First-principles data

compound  space group  functional  Curie Weiss temperature [K]
ClGdMoO$_{4}$  C2/m, #12  DFT-r2SCAN  -0.43